First-principles data

With r²SCAN+rVV10, we obtain for BHSe [C2/m] an electric field gradient V$_{zz}$ at B of -2.01 ×10²¹ V/m², a B quadrupolar asymmetry parameter η$_Q$ of 0.17, a B quadrupolar coupling magnitude of 1.97 MHz, a highest pure quadrupole resonance frequency of boron of 0.991 MHz, an electric field gradient V$_{zz}$ at H of 1.98 ×10²¹ V/m² and a H quadrupolar asymmetry parameter η$_Q$ of 0.02.
Calculations on hexagonal Sc$_3$NiPt$_2$In$_3$ [P$\bar{6}$2m] with r²SCAN yield an electronic density of states at the Fermi level N(E$_F$) of 0.74 per eV per atom.
With r²SCAN+rVV10, we obtain for triclinic C$_{16}$H$_{10}$Cu$_3$N$_7$S$_3$ [P1] an energy offset between the first and second valence bands of 0.02 eV.
Calculations on orthorhombic sodium magnesium orthophosphate [Pnma] with HSE06 yield a calculated E$_{gap}$ of 6.9 eV.
Calculations on KCuBr2F [P21/m] with r²SCAN+rVV10 yield an electron DOS mass m$_{de}$ of 4.3 m₀, an effective conduction band density of states (300 K) of 2.2e+20 per cm³, an energy separation to the next conduction band of the same spin of 0.03 eV, an effective mass of a hole (m*$_h$) of 3.0 m₀, a valence band DOS mass of 4.8 m₀ and a N$_v$ at 300 K of 2.6e+20 per cm³.
With r²SCAN, we obtain for hexagonal Hf$_3$CoAl$_3$Ge$_2$ [P$\bar{6}$2m] a Hf 5d orbital occupancy per atom of 3.2, a Hf 5d-band center vs. E$_F$ (occupied states) of -2.84 eV, a Co 3d orbital occupancy per atom of 7.9, a Co 3d-band center vs. E$_F$ (occupied states) of -2.38 eV, an Al 3p orbital occupancy per atom of 2.2 and an Al 3p-band center vs. E$_F$ (occupied states) of -4.28 eV.
With HSE06, we obtain for monoclinic Ba$_2$VF$_6$ [P2$_1$/c] a calculated E$_{gap}$ of 3.9 eV.
With r²SCAN, we obtain for tetragonal KRa$_4$F$_{10}$ [I4/m] a K 3p orbital occupancy per atom of 6.0, a K 3p-band center vs. E$_F$ (occupied states) of -9.24 eV, a F 2p orbital occupancy per atom of 5.8 and a F 2p-band center vs. E$_F$ (occupied states) of -0.70 eV.
With r²SCAN+rVV10, we obtain for monoclinic Cs$_2$SrSn$_2$Se$_4$ [C2/m] a hole effective mass along the b axis of 0.28 m₀, a hole eff. mass (11° from a) of 1.1 m₀ and a hole eff. mass (11° from ab-plane normal) of 7.8 m₀.
Calculations on monoclinic SrCuAlTe$_3$ [P2$_1$/m] with r²SCAN+rVV10 yield an E$_f$ of -0.9 eV per atom.
With r²SCAN, we obtain for Ir2MoGa [P4/mmm] a calculated E$_{gap}$ of 0.0 eV.
Calculations on Ti2I3Br3 [Pm] with r²SCAN+U+rVV10 yield an electric field gradient V$_{zz}$ at Ti of -8.42 ×10²¹ V/m², a Ti quadrupolar asymmetry parameter η$_Q$ of 0.29, a Ti quadrupolar coupling magnitude of 50.3 MHz and a highest pure quadrupole resonance frequency of titanium of 10.7 MHz.